the reaction CH3CHOH* → CH3CHO* + H* on W(110) by r2SCAN+rVV10//rev-vdW-DF2 (remark: not checked against measurements) → reaction energy (each species adsorbed separately) -1.49 eV
gas-phase ion-pair formation e⁻ + SnHMe → SnMe⁺ + H⁻ + e⁻ by B2GP-PLYP-D3(BJ)//ωB97X-D3(BJ) (remark: not checked against measurements) → thermochemical threshold energy at 0 K 8.72 eV